{"formula": "KScCdF6", "sg": "P312", "xc": "r2SCAN+SOC", "E_form [eV/atom]": -3.4}
{"formula": "CdHg2Te3", "sg": "I-4m2", "xc": "PET-MAD-S 1.6 (machine-learned potential)", "E_form [eV/atom]": -0.3}
{"formula": "PtCu3", "sg": "Cmmm", "xc": "GGA-PBEsol", "volume [A^3/atom]": 12}
{"formula": "L12 Ni3Co", "sg": "Pm-3m", "xc": "PBEsol+DMFT", "largest lasting magnetic moment of any d shell in the paramagnetic regime [μB]": 1.419, "largest instantaneous d-shell moment m_inst [μB]": 1.796, "mass enhancement factor": 3.172}
{"formula": "Ga3Al2Bi3Sb2", "sg": "C2", "xc": "PET-OMat-S (machine-learned potential)", "E_form [eV/atom]": 0.0}
{"formula": "Mg3ZnS4", "sg": "R-3m", "case": "constrained to the Mg3ZnSe4 lattice", "xc": "optB86b-vdW", "calculated E_g (direct) [eV]": 1.764}
{"formula": "LiCdGaTe3", "sg": "Cm", "xc": "GGA-PBEsol", "shear sound speed (polycrystalline) [km/s]": 1.551, "Debye temperature from elastic constants [K]": 165.2}
{"formula": "HfTaW4", "sg": "Cmmm", "xc": "r²SCAN", "ρ(300 K) [uOhm cm]": 9}
{"formula": "CaAu2Ge2", "sg": "I4/mmm", "xc": "HSE", "DOS within ~0.2 eV of E_F [states/eV per atom]": 0.257}
{"formula": "HfTiCu", "sg": "P4/nmm", "xc": "MACE-MPA-0 (machine-learned potential)", "B_0 [GPa]": 114}
{"formula": "MgCuP", "sg": "P4/nmm", "xc": "PET-MAD-S 1.6 (machine-learned potential)", "elastic modulus C44 [GPa]": 62.46, "VRH Poisson's ratio": 0.281, "longitudinal wave speed c_L in a polycrystal [km/s]": 5.967, "shear sound speed (polycrystalline) [km/s]": 3.291, "Debye temperature from elastic constants [K]": 443.9}
{"formula": "Lu3Cu2AgO6", "sg": "C2/m", "xc": "TASK", "remark": "doubtful", "hole conductivity effective mass (directional harmonic mean) [m0]": 4.634}
{"formula": "ZrNbSn2Sb2", "sg": "P4mm", "xc": "r2SCAN+SOC", "volume [A^3/atom]": 23}
{"formula": "CaMg2S3", "sg": "Immm", "xc": "PET-MAD-S 1.6 (machine-learned potential)", "volume [A^3/atom]": 19}
{"formula": "LaPtAuIn", "sg": "R3m", "xc": "r²SCAN", "DOS within ~0.2 eV of E_F [states/eV per atom]": 0.534, "⟨v_F⟩ [10⁵ m/s]": 6.049, "isotropically averaged Drude plasma energy [eV]": 5.237, "bare in-plane plasma frequency ω_p,ab [eV]": 5.817, "Drude plasma energy ħω_p along the c axis [eV]": 3.824, "(ρλ)_avg over directions [10⁻¹⁶ Ω m²]": 13.31}
{"formula": "RuCuAl", "sg": "P4/nmm", "xc": "PET-MAD-S 1.6 (machine-learned potential)", "E_form [eV/atom]": -0.3}
{"formula": "La4In2O", "sg": "I4/mmm", "xc": "SevenNet-0 (machine-learned potential)", "elastic modulus C44 [GPa]": 3.31, "VRH Poisson's ratio": 0.406, "longitudinal wave speed c_L in a polycrystal [km/s]": 3.261, "shear sound speed (polycrystalline) [km/s]": 1.296, "Debye temperature from elastic constants [K]": 140.1}
{"formula": "VPtGa", "sg": "F-43m", "xc": "r²SCAN", "E_form [eV/atom]": -0.5}
{"formula": "Ca5Mg", "sg": "P4/mmm", "xc": "GGA-PBEsol", "DOS within ~0.2 eV of E_F [states/eV per atom]": 1.221, "arithmetic mean of the Voigt and Reuss shear moduli [GPa]": 8.72, "Young's modulus (Voigt–Reuss–Hill average) [GPa]": 22.84, "elastic modulus C11 [GPa]": 32.71, "elastic modulus C12 [GPa]": 9.38, "elastic modulus C13 [GPa]": 18.56}
{"formula": "Ta3AlC2 MAX phase", "case": "uniaxial [0001] strain of +1.5%", "xc": "GGA-PBEsol", "lowest Γ-point phonon frequency excluding acoustic modes (imaginary reported as negative) [1/cm]": 47.76}
{"formula": "rhombohedral LiNbO3", "sg": "R3c", "case": "uniaxial [0001] strain of -1.2%", "xc": "HSE", "calculated E_g (direct) [eV]": 5.128, "measured": "unstrained LiNbO3 (R3c): smallest direct gap 3.8 eV (single crystal, optical absorption)"}
{"formula": "HgIn2Se4", "sg": "P-42m", "xc": "mBEEF", "E_form [eV/atom]": -0.5}
{"formula": "In5PAs4", "sg": "I-4m2", "case": "under biaxial strain of -1.2% in the (001) plane", "xc": "TPSSh", "remark": "doubtful: the k-mesh, or the interpolation on it, may be too coarse", "calculated E_g (direct) [eV]": 0.453}
{"formula": "ScNbB2", "sg": "Amm2", "xc": "LDA", "volume [A^3/atom]": 12}